{"formula": "Sn₂Cd₂PSb₃", "sg": "C2, #5", "xc": "PBEsol", "calculated band gap [eV]": 0.00}
{"formula": "C₄F₆", "sg": "R3̄m, #166", "case": "at 1.5 GPa", "xc": "HSE06+D3", "calculated band gap [eV]": 7.61}
{"formula": "PSF₃", "sg": "Pmn2₁, #31", "case": "at 4 GPa", "xc": "r²SCAN+D3(BJ)", "calculated band gap [eV]": 5.22}
{"formula": "Co₆TiGe₆", "sg": "P6/mmm, #191", "case": "-0.75% uniaxial strain along [0001]", "xc": "PBEsol", "calculated band gap [eV]": 0.00}
{"formula": "AlGa₄As₃Sb₂", "sg": "Imm2, #44", "case": "at 1 GPa", "xc": "HLE16", "calculated band gap [eV]": 0.47}
{"formula": "Cu₂AgScF₈", "sg": "I4̄, #82", "case": "+3.6% biaxial strain in the (001) plane", "xc": "HSE06", "calculated band gap [eV]": 3.24}
{"formula": "Cd₃Sn₂SeTe₄", "sg": "Cm, #8", "xc": "v2-sregTM", "calculated band gap [eV]": 0.81}
{"formula": "LaFeN2", "sg": "P3121", "xc": "rSCAN", "calculated band gap [eV]": 0.00}
{"formula": "TiHf₂S₆", "sg": "C2/m, #12", "xc": "HSE06+D3(BJ)", "calculated band gap [eV]": 1.30}
{"formula": "InCsI₃", "sg": "R3̄c, #167", "case": "on the lattice of CsInBr3", "xc": "PBEsol", "calculated band gap [eV]": 0.00}
{"formula": "Bi₂SnMg", "sg": "I4̄2d, #122", "case": "at 1.5 GPa", "xc": "HSE06", "calculated band gap [eV]": 0.00}
{"formula": "In₂B₂As₃Sb", "sg": "Fmm2, #42", "case": "at 2 GPa", "xc": "OFR2", "calculated band gap [eV]": 0.00}
{"formula": "Sn₂HfS₅Se", "sg": "Cm, #8", "xc": "TASK", "calculated band gap [eV]": 1.32}
{"formula": "GaTi₂C", "sg": "R3m, #160", "case": "-2% uniaxial strain along [1-100]", "xc": "LDA", "calculated band gap [eV]": 0.00}
{"formula": "C5H4N2O3Se2", "sg": "P-1", "case": "at 3 GPa", "xc": "revPBE0", "calculated band gap [eV]": 3.51}
{"formula": "Al₃InN₂As₂", "sg": "Cmm2, #35", "case": "on the lattice of InGa3N2As2", "xc": "PBEsol", "calculated band gap [eV]": 0.00}